[ωB97M-V//ωB97X-D3(BJ)] gaseous PtCl2(PMe3), name: dichloro(trimethylphosphine)platinum: change in cation energy upon geometry optimization from the neutral structure = -0.24 eV, change in anion energy upon geometry optimization from the neutral structure = -0.49 eV
[ωB97M-V//ωB97X-D3(BJ)] gaseous Cr(C6H6)(CO)3, name: (benzene)tricarbonylchromium: change in cation energy upon geometry optimization from the neutral structure = -0.42 eV
[ωB97M-V//ωB97X-D3(BJ)] gaseous Pd(OH)(hfac), name: (hexafluoroacetylacetonato)(hydroxo)palladium: change in cation energy upon geometry optimization from the neutral structure = -0.19 eV, change in anion energy upon geometry optimization from the neutral structure = -0.60 eV